crystal  space group  system  method  remark  result  expt.
W  Im-3m  substitutional V solute on the W site at a coherent (112) twin boundary  DFT (r2SCAN)  not checked against measurements  segregation energy at the site closest to the fault plane (negative = bound) 0.166 eV; segregation energy at the lowest-energy site near the fault (negative = bound) 0.077 eV  -
diamond-cubic Ge  Fd-3m  interstitial K diffusion, path: the lowest for long-range travel, charge +1  DFT (r2SCAN)  this method missed its lab check  ΔVm (> 0 if the migration barrier rises under compression) 4.5 Å^3; strain derivative of the migration barrier for biaxial strain in the (001) plane (tensile positive) -26 meV/%; minimum strain derivative of the migration barrier over orientations, uniaxial stress along [110] (tensile strain positive) -75 meV/%; upper limit over orientations of the slope of hopping barrier versus tensile strain, uniaxial loading along [110] 49 meV/%  -
CoSi2(111) without adsorbates, its outer trilayer consisting of one Co plane between two Si planes  -  C atom (bonded to H and 2 O) of intact adsorbed HCOOH, 0.91 nm⁻² coverage  RPBE ΔSCF on r2SCAN+rVV10 geometries  its lab check passed, but had no case like this; at best metastable, as a reacted form is lower  C 1s core-level binding energy (CLBE, Fermi-level reference, aligned to one measured peak) 287.25 eV  -
H-covered Si(001)-2×1 with unrebonded SB steps  -  reaction Si3H8(g) + H* → SiH3* + Si2H6(g) (exchange with a surface group; the molecule's Si atom gives one of its own H atoms to the leaving group, and takes the surface's) at a surface Si atom at a step's edge, A = 4.73 nm² per surface cell  HSE06-D3(BJ)//r2SCAN+rVV10  not checked against measurements  forward reaction barrier from the adsorbed state 1.64 eV; TS energy vs. separated reactants 1.10 eV; Ea,rev (from adsorbed products) 1.68 eV; energetic span of the reaction path, desorption included (largest rise from any state to a later one) 1.69 eV  -
the reaction Mo(NH3)Cl2* → Mo(HCl)(NH2)Cl* on Mo/N-terminated β-Mo2N(001)  -  -  RPBE//rev-vdW-DF2  this method puts whole depositions too far uphill  reaction energy for separately adsorbed reactants and products 1.35 eV  -
gas-phase electron-impact dissociative ionization e + MgBr2 → MgBr⁺ + Br + 2e  -  -  r2SCAN-D4//ωB97X-D3(BJ)  not checked against measurements  thermodynamic threshold energy at 0 K 11.78 eV  -
the Σ37 (743)[-111] symmetric tilt grain boundary in CsCl-type RuAl  -  -  DFT (r2SCAN)  not checked against measurements; may depend on the cell's size  grain boundary energy per unit area 1.372 J/m²; excess volume per unit interface area 0.19 Å  -
Sb(OEt)3 adsorbed on α-cristobalite SiO2(101) with 4.9 single silanols per nm²  -  molecularly adsorbed at 0.61 per nm²  r2SCAN+rVV10  this method missed its lab check  adsorbate binding energy Eb (more negative = stronger binding) -1.30 eV  -
interstitial O in non-crystalline Ga-Zn oxide of metal ratio Ga:Zn = 1:5  -  site that forms a peroxide in charge state 0, with one O bonded to Zn at 1.93 and 1.95 Å and the other to Zn at 1.95 Å and Ga at 1.98 Å  DD-PBE0  a learned potential made the glass; not checked against measurements, and a related check on crystals missed; one site in one model  E_CBM - E(0/2-) 1.49 eV; E(0/2-) - E_VBM 2.09 eV  -
yttrium palladium germanide YPd2Ge  Pnma  r²SCAN geometry, cell setting with c < b < a  r2SCAN + SOC + Boltzmann transport with a constant mean free path  the same calculation in r2SCAN missed its lab check; so anisotropic that a polycrystal's value can lie far from the mean  apparent carrier density 1/(e·abs(⟨RH⟩)) at 295 K 1.76 ×10²² cm⁻³; Hall mobility per nanometre of carrier mean free path (T = 295 K) 1.08 cm² V⁻¹ s⁻¹  -
chlorine incorporated in place of oxygen in an amorphous InGaZnO4 network quenched at 270 kelvin per picosecond  -  O site with d(O–Ga) = 1.82 Å and d(O–In) = 2.14, 2.32 Å in the defect-free cell, εF at CBM, μ = ½E(Cl2) and ½E(O2)  DD-PBE0  a learned potential made the glass; not checked against measurements; one site in one model; includes a lasting rearrangement of the glass  formation energy at charge +1 1.85 eV; formation energy at charge -1 2.01 eV  -
Al(CH3CH(CH2)CH3)(CH3) adsorbed on Al-terminated Al3Ti(110)  -  -  rev-vdW-DF2  some starts fell apart, so it may be short-lived  shortest Al-Ti distance (adsorbate Al, surface Ti) 2.88 Å; shortest aluminum-aluminum bond from adsorbate to surface 3.02 Å; d_max(Al-C) within the adsorbate 2.01 Å; length of the longest C-C bond within the adsorbed species 1.54 Å  -
bare Ru(0001)  -  reaction Ru(dmbd)(CO)3 → Ru(dmbd)(CO)3* (between the inhibitors; Ru(dmbd)(CO)3 = tricarbonyl(2,3-dimethylbutadiene)ruthenium) at a full inhibitor layer of aniline (bound by aniline → C6H6N* + ½ H2; 1.9 per nm²), 1.57 nm² cell  rev-vdW-DF2//r2SCAN+rVV10  not checked against measurements; other bonds change too  reaction energy from the separated reactants to the adsorbed products -3.18 eV  -
cubic diamond (C)  -  Al-B pair (Al_C–B_C), most stable configuration of each charge state  DD-r2SCAN  -  E(1+/0) - E_VBM 0.14 eV; rate of change with pressure of ET − EV for the (+1/0) level 2 meV/GPa; pressure derivative of the (+1/0) level depth below the conduction-band minimum 4 meV/GPa  -
amorphous In-Zn oxide (In:Zn = 1:1)  -  12 non-hydroxyl O atoms (those within 4 Å of the defect) at interstitial H (charge -1; as a hydroxyl; nearest metals Zn at 2.4 Å, Zn at 2.4 Å, Zn at 2.5 Å, In at 2.7 Å and In at 3.0 Å)  DFT (r2SCAN)  not checked against measurements; a learned potential made the glass; it may ionize in a larger cell; metals trap two of the electrons, and in HSE06 such forms are almost never as stable as charge +1; without the cell's charged background, about 0.2 eV higher per unit of positive charge  average initial-state O 1s BE shift vs. the same atoms in the defect-free cell -0.12 eV  -
bixbyite In2O3  Ia-3  interstitial As, charge +3  DFT-PBEsol  -  distance between As and its 3 nearest O neighbours 1.84 Å; As–O distance (4th to 6th nearest O atoms) 2.66 Å  -
the gas-phase dissociative ionization e⁻ + SiMe(CF3) → SiMe⁺ + CF3 + 2 e⁻  -  -  ωB97M-V//ωB97X-D3(BJ)  not checked against measurements  thermodynamic threshold energy at 0 K 10.05 eV  -
yttrium ruthenium phosphide YRu2P2  I4/mmm  relaxed using the r2SCAN functional  r2SCAN + SOC + Boltzmann transport with a constant mean free path  not checked against measurements  [ρ(B) − ρ(0)]/ρ(0) (orbital, B ⊥ J, mean of three axes, Bλ = 100 T nm) 0.73 %; [ρ(B) − ρ(0)]/ρ(0) (orbital, B ⊥ J, mean of three axes, Bλ = 1000 T nm) 17 %; three-axis-averaged longitudinal orbital magnetoresistance at Bλ = 100 T·nm 0.43 %; three-axis-averaged longitudinal orbital magnetoresistance at Bλ = 1000 T·nm 10 %  -
gas-phase reaction Ga(NMe2)3 → Ga(NMe2)2 + NMe2  -  -  a collision-limit estimate on ωB97M(2)//PBE0-D3(BJ)  not checked against measurements  log10 of an upper bound on the high-pressure rate constant in s⁻¹ at 200 °C -14.5; log10 of an upper bound on the high-pressure rate constant in s⁻¹ at 300 °C -8.4; log10 of an upper bound on the high-pressure rate constant in s⁻¹ at 400 °C -4.1  -
cluster of 6 Ag atoms on the bare monoclinic HfO2(-111) surface  -  best structure from the search, no reaction with the substrate  DFT-PBEsol  the same calculation in r2SCAN+rVV10 missed its lab check  cluster binding energy per atom vs. separated adatoms on the surface (positive = bound) 1.25 eV; binding energy of one atom to the rest of the adsorbed cluster, relative to an isolated adatom (positive if bound) 1.88 eV; formation energy per atom relative to the bulk metal 1.08 eV; cohesive energy per atom of the adsorbed cluster, including its bonding to the surface, vs. free atoms (positive = bound) 2.01 eV; dissociation energy into adsorbed 4-atom and 2-atom clusters 1.15 eV; dissociation energy into adsorbed 3-atom and 3-atom clusters 1.98 eV  -
the reaction Me-amd* + CH3OH* → HMe-amd* + CH3O* on Ir(111)  -  HMe-amd: N,N'-dimethylacetamidine, Me-amd: N,N'-dimethylacetamidinate  optB88-vdW//rev-vdW-DF2  not checked against measurements  reaction energy for separately adsorbed reactants and products 0.38 eV  -
gas-phase dissociative electron attachment e⁻ + HfI(NMe2)3 → Hf(NMe2)3⁻ + I  -  -  ωB97M-V//ωB97X-D3(BJ)  not checked against measurements  thermodynamic threshold energy at 0 K 4.14 eV  -
gas-phase reaction Si(CH3)3(OCH3) + Si(OOH)(OSiH3)3 → Si(CH3)3(OOSi(OSiH3)3) + CH3OH  -  second reactant: a molecular model of a hydroperoxide; surface modeled: silica  ωB97X-D3(BJ)  -  entropy change of the reaction at 298 K and 1 bar -31.9 J/(mol K); vibrational zero-point term in ΔrH -0.7 kJ/mol  -
Si substituting for Al at the coincidence interface of RuAl(110) with Ti-terminated TiN(111)  -  one solute atom per 1.64 nm², matched at 13:21 surface cells, rotated by 11.3°, TiN strained by 1.7% and -1.2%  RPBE  the same calculation in r2SCAN missed its lab check; an idealized interface, with no sites tried inside the TiN; the conductor would break within itself first  Rice-Wang change in work of separation per solute atom, solute on the RuAl fracture surface (negative if embrittling) 0.16 eV  -
non-crystalline Ga-Zn oxide of metal composition Ga:Zn = 1:1  -  O atom (neighbours Ga at 1.85 Å (which has 4 O), Zn at 1.98 Å (4 O), Zn at 2.05 Å (5 O); H at 2.24 Å; 2.24 Å from the defect) at interstitial H (charge 0; as H on metal; nearest metals Zn at 1.7 Å, Zn at 1.9 Å, Ga at 3.1 Å, Zn at 3.4 Å and Ga at 3.6 Å)  DFT (r2SCAN)  a learned potential made the glass; the structure isn't a minimum in HSE06; this form is never the stable one in HSE06  one-third of the trace of the ¹⁷O hyperfine tensor -57.0 MHz; smallest-magnitude principal value of the ¹⁷O hyperfine tensor -23.0 MHz; ¹⁷O hyperfine principal value (intermediate in magnitude) -24.0 MHz; largest-magnitude principal value of the ¹⁷O hyperfine tensor -125 MHz  -
amorphous Al2O3 surface bearing 7.2 OH groups per nm²  -  reaction SiH4 → SiH3* + H*, A = 1.11 nm² per cell  r2SCAN+rVV10  not checked against measurements; one patch of a glass that a learned potential made; the slab has a lower form  ΔE, separated reactants → adsorbed products, annealed surface 0.15 eV  -
thermal ALD of MoSi2 on Si-terminated tetragonal MoSi2(112) from Mo(N(CH3)2)4, then SiH2I2  -  doses: 10 Pa for 2 s then 100 Pa for 10 s, with 5 s purges  a mean-field microkinetic model on r2SCAN+rVV10//rev-vdW-DF2 (worse than guessing on published processes)  this model missed its lab check; growth from the precursor alone may be false; the model has no sink for the precursor's carbon, so any that stays limits growth; unlimited, CVD-like growth from an endless supply of gas, off the film's composition, with solid Mo2C favoured  net Mo deposition per ALD cycle at 300 °C 18 atoms/nm²; net Si deposition per ALD cycle at 300 °C 0.00 atoms/nm²; net Mo deposition per ALD cycle at 400 °C 1200 atoms/nm²; net Si deposition per ALD cycle at 400 °C 0.042 atoms/nm²  -
MgCd  Pmma  axes b < a < c  RPBE  -  unit-cell parameter a 5.130 Å; lattice parameter b 3.299 Å; c lattice constant 5.344 Å  a = 5 Å (oP4, on the paper's own axes)
cobalt silicide CoSi  P213  Co–Si vacancy pair  r2SCAN + transition-state theory with r2SCAN vibrations  this method missed its lab check on diffusion in compounds; a lower path may exist; uses lower magnetic states in which it wasn't relaxed  log10(D_defect / cm² s⁻¹) at 300 °C -14.7  -
gas-phase dissociation WCp2H⁺ → WCpH + Cp⁺  -  -  ωB97M-V//ωB97X-D3(BJ)  not checked against measurements  energy of dissociation at 0 K 7.87 eV  -
amorphous Si2N2O surface terminated with 1.7 NH2, 3.4 OH and 3.4 NH groups per nm²  -  reaction Ru(tmm)(CO)3 → Ru(tmm)(CO)2* + CO (Ru(tmm)(CO)3 = tricarbonyl(trimethylenemethane)ruthenium) at a full inhibitor layer of (dimethylamino)trimethylsilane (bound by SiMe3(NMe2) + H* → SiC3H9* + C2H7N; 2.5 per nm²), A = 1.18 nm² per cell  ωB97M-V//r2SCAN+rVV10  not checked against measurements; a spectator ligand has slipped on or left its metal; from a constrained structure, not a true saddle; its edge-sharing tetrahedra may be unusually reactive; one patch of a glass that a learned potential made; the slab has a lower form  apparent activation energy relative to the separated reactants 2.06 eV; transition-state energy relative to the adsorbed state 2.61 eV; increase in TS energy caused by the inhibitor, relative to the uninhibited surface, each at its best site 1.17 eV  -
Hf0.5Zr0.5O2:Ga (Pca2₁, 12.5% cation-site substitution, 3.12% of O sites vacant for charge balance)  -  biaxially strained (0%) (111) film, one Hf14Zr14Ga4O62 special quasi-random supercell, monodomain state, direction 1 the long axis and direction 3 the polar axis, with P measured from fluorite  DFT (LDA)  not checked against measurements  stiffness coefficient C44 71 GPa; stiffness coefficient C55 59 GPa; stiffness coefficient C66 87 GPa  -